Computed values

Within DFT-r2SCAN, the Ru-Pt compound RuPt8 (space group I4/mmm) is found to have a mass density of 20.09 g cm⁻³, a ΔE vs. competing phases of -1 meV/atom, a cohesive energy of 5.76 eV atom⁻¹ and a N(EF) of 0.92 per eV per atom.